r²SCAN predicts that Li2KPS4 (space group I-42m, tetragonal) has a magnetic moment per atom of 0.00 μ_B/atom.